{"compound": "sodium molybdenum oxide (Na2Mo4O13)", "space_group": "No. 2", "system": "(110) facet", "method": "r2SCAN meta-GGA", "surface energy γ [J/m2]": 0.34}